Calculated properties

magnesium orthogermanate [I4/mmm], under 16 GPa by r²SCAN => hole mass (harmonic mean over directions) 1.193 m_e
CaGa2Sb (calcium gallium antimonide) [P4/mmm] by HSE (remark: doubtful) => mean Fermi velocity 7.080 10⁵ m/s
Hf2Sn3Se10 (hafnium tin selenide) [C2/m], -1.5% isotropic strain within the (001) plane by r²SCAN+D3(BJ) => density of states within about 0.4 eV of the Fermi level 0.156 states/eV per atom, energy relative to the unstrained cell 3.255 meV/atom, mean in-plane stress, positive in tension -1.279 GPa
uranium monoarsenide [P6_3/mmc] by WC => density of states within about 0.2 eV of the Fermi level 3.111 states/eV per atom, mean Fermi velocity 0.726 10⁵ m/s, spin polarisation near the Fermi level 88.66 %, largest spin moment on one atom 2.194 μB; vs measured: UAs (NaCl type, Fm-3m): ordered moment 2.24 μB (for U, type IA phase, just below the 63 K moment-jump transition, neutron diffraction)